gaseous MoCl4, 10 Pa in 100 Pa of N2
functional: unimolecular rate theory on ωB97M(2)//PBE0-D3(BJ)
remark: the same calculation in ωB97M-V missed its lab check on main-group rates
log10 of an upper bound on the total one-step unimolecular decomposition rate in s⁻¹ (100 °C): -29.5
log10 of an upper bound on the total one-step unimolecular decomposition rate in s⁻¹ (200 °C): -20.0
log10 of an upper bound on the total one-step unimolecular decomposition rate in s⁻¹ (300 °C): -14.1
log10 of an upper bound on the total one-step unimolecular decomposition rate in s⁻¹ (400 °C): -10.0
temperature at which an upper bound on the total one-step unimolecular decomposition rate reaches 0.01 s⁻¹: 785 °C

monoclinic HfO2 in P21/c, Zr on Hf's site, neutral
functional: PBEsol
distance from Zr to O (the 7th nearest O): 2.24 Å
stretching force constant between Zr and O (the 7th nearest O): 0.4 eV/Å²

amorphous oxide with a metal composition of In:Ga:Zn = 1:3:6, O atom (neighbours Zn at 1.99 Å (which has 4 O), In at 2.09 Å (5 O), Zn at 2.16 Å (4 O), Zn at 2.16 Å (5 O); 2.43 Å from the defect) at interstitial H (charge 0; as H on metal; nearest metals Zn at 1.7 Å, Zn at 1.7 Å, Ga at 2.5 Å, Zn at 2.9 Å and In at 3.4 Å)
functional: LAK on r2SCAN geometries
remark: a learned potential made the glass; the structure isn't a minimum in HSE06; this form is never the stable one in HSE06
isotropic ¹⁷O hyperfine coupling: -39.9 MHz
principal ¹⁷O hyperfine value (smallest in size): -24.5 MHz
principal ¹⁷O hyperfine value (middle in size): -24.8 MHz
principal ¹⁷O hyperfine value (largest in size): -70.4 MHz

hydrogen-passivated Si(100)-2×1 surface with a single H on every dimer atom, C atom (in C2HF3O2; bonded to 3 F and C) of reacted CF3COOH (inserted into a surface Si-Si bond), areal coverage of 0.85 per square nanometer
functional: r2SCAN+rVV10
remark: other products may be lower
shortest bond length C-F: 1.34 Å
longest bond length C-F: 1.35 Å
bond length C-C: 1.54 Å
height above the adsorbate-free surface's top heavy atom: 2.8 Å

surface step CH₃* + O* → CH₂* + OH* on the (10-15) face of ruthenium
functional: rev-vdW-DF2
remark: not checked against measurements
reaction energy (each species adsorbed separately): 0.27 eV

methylated amorphous SiO2 (a model of SiOCH), with 2.8 Si-CH3 and 1.4 OH per nm², carrying the product of O-H* + Ru(PhEt)(Et-chd) → O-Ru(PhEt)(Et-chd·H)*, reaction Ru(PhEt)(Et-chd·H)* + H2 → RuH(PhEt)* + Et-chd·H2, 1.45 nm² periodic slab model
functional: HSE06-D3(BJ)//r2SCAN+rVV10
remark: not checked against measurements; one patch of a glass that a learned potential made; the slab may have a lower form
reaction energy (from the separated reactants to the adsorbed products): -1.18 eV
reaction energy (from the separated reactants to the separated products): 0.10 eV
desorption energy of the gaseous product: 1.28 eV

tetragonal (P42/nmc) Hf0.5Zr0.5O2 with Yb on 18.8% of the cation sites and compensating vacancies on 4.69% of the O sites, stress-free, one quasi-random Hf13Zr13Yb6O61 cell
functional: HSE06
remark: not checked against measurements; the tetragonal cell is distorted, and is tetragonal only on average; nearer to cubic than to tetragonal
shortest edge of the pseudocubic cell: 5.118 Å
middle edge of the pseudocubic cell: 5.136 Å
longest edge of the pseudocubic cell: 5.143 Å

Mo in Im-3m, F trapped at a vacancy, vacancies in equilibrium, under 1 bar of F2, if no compound forms
functional: RPBE on rescaled r2SCAN geometries
remark: not checked against measurements
log10 of the solubility in F atoms per host atom (100 °C): -22.6
log10 of the solubility in F atoms per host atom (400 °C): -13.9
log10 of the solubility in F atoms per host atom (800 °C): -9.8

the reaction NH* → H* + N* on Mo/N-terminated β-Mo2N(001)
functional: RPBE//rev-vdW-DF2
remark: not checked against measurements
reaction energy (each species adsorbed separately): 0.01 eV

orthorhombic NbPtSi in Pnma, r²SCAN geometry, b < a < c setting
functional: r2SCAN + spin-orbit coupling
mean Fermi velocity: 3.01 ×10⁵ m/s

cubic Cu₄InMg in F-43m
functional: r2SCAN + spin-orbit coupling
remark: not checked against measurements
squared Drude plasma energy: 47.0 eV²

subsurface interstitial B under the ferromagnetic Co(0001) surface, areal boron concentration 2.1 nm⁻², lowest-energy configuration with the atom in the first 2.15 Å below the surface
functional: rev-vdW-DF2
height of B above the clean surface's top atoms: -0.60 Å
distance from B to the nearest Co: 1.85 Å
Bader charge of B: -0.11 e
change in the slab's magnetic moment: -1.5 μB